First-principles data

1. B1 In4 P5 [#160], on the lattice of Ga4BP5: DFT-r2SCAN mean nearest-neighbour (NN) spacing 2.225 Å, avg. NN distance at the In site (4 neighbors) 2.346 Å
2. Ge2 N2 O1 [#44], +1.6% biaxial strain in the (001) plane, other dimensions held: DFT-r2SCAN mean nearest-neighbour (NN) spacing 1.797 Å, minimum distance from Ge to its nearest neighbors 1.766 Å, maximum first-shell bond length around germanium 1.852 Å
3. C2 Hf2 Ta1 [#166], on the lattice of Hf2ZrC2: DFT-PBEsol mean nearest-neighbour (NN) spacing 2.259 Å, avg. NN distance at the Ta site (6 neighbors) 2.295 Å
4. Al2 Cd2 S2 Se3 [#164], on the lattice of Mg2Al2S2Se3: HSE06+D3 mean nearest-neighbour (NN) spacing 2.386 Å, avg. NN distance at the Cd site (6 neighbors) 2.697 Å